Computed values

crystal	space group	functional	remark	formation enthalpy [eV per atom]
orthorhombic Tl2BaS4	Cccm	GGA-PBEsol	-	-0.77
trigonal Pb2AlLaMg	P3m1	GGA-PBEsol	-	-0.24
rhombohedral ZnCo4Mn3	R-3m	MACE-MPA-0 (machine-learned potential)	-	-0.04
monoclinic YAcRb2TeS3	Pm	PET-MAD-S 1.6 (machine-learned potential)	-	-2.03
ScNiSi	P-62m	HSE06 hybrid DFT	doubtful: it includes the strain energy of another functional's geometry	-0.85
orthorhombic AlKRbF5	Pmmm	PET-MAD-S 1.6 (machine-learned potential)	-	-3.54
rhombohedral AlZnNiLa	R3m	OFR2	-	-0.45
trigonal Sn3Mg3S2Se4	P-3m1	optB88-vdW	doubtful: it includes the strain energy of another functional's geometry	-0.96
tetragonal NiFe2W	I4/mmm	AM05	-	0.00
tetragonal Cu2MoMg	P4/mmm	TM	-	0.16
Ag2LuGaSe2Te2	C2	PET-MAD-S 1.6 (machine-learned potential)	-	-0.69
SrInSiH	P3m1	r²SCAN+rVV10	doubtful: it includes the strain energy of another functional's geometry	-0.42
rhombohedral BiIn2Au2Sb	R3m	r2SCAN meta-GGA	-	-0.10
monoclinic Al2AgS3I	Cm	WC	doubtful: it includes the strain energy of another functional's geometry	-0.83
AgAuSrSnCl6	R3	MACE-MPA-0 (machine-learned potential)	-	-1.23
triclinic In2CuAgSeS3	P1	HSE06 hybrid DFT	-	-0.59
hexagonal Cd4PdSr	P-6m2	GGA-PBEsol	-	-0.33
tetragonal ZnPtMg2Sr	I4mm	r2SCAN meta-GGA	-	-0.53
HfFe4Pd	F-43m	GGA-PBEsol	-	-0.24
monoclinic HfTeSe	C2/m	MS2	doubtful: it includes the strain energy of another functional's geometry	-1.09
tetragonal CuPt2NiCo2	I4/mmm	GGA-PBEsol	-	-0.07
orthorhombic Ge2Si	Imma	GGA-PBEsol	-	0.01
AuSnSb	F-43m	RPA@r²SCAN	-	0.05
TiMoCN	I-4m2	vdW-DF3-opt1	-	-0.89